First-principles data

At the PBEsol level, Pb3ZnSe4 (Pm-3m, #221) (remark: doubtful: the cell and its end members may not have kept one structure) shows an energy of mixing from PbSe and ZnSe in the Fm-3m structure of 107.0 meV/atom.

At the HISS level, Zn3PbSe4 (Pm-3m) (remark: doubtful: the cell and its end members may not have kept one structure) shows an energy of mixing from PbSe and ZnSe in the Fm-3m structure of 149.6 meV/atom.